| Formula | Space group | Theory | Re ε_r at 633 nm wavelength | ε″(633 nm) |
|---|---|---|---|---|
| YMo2Si2C | P4/mmm | r2SCAN | 1.0 | 24 |
| cubic RhAg7 | No. 225 | r2SCAN | -21 | 22 |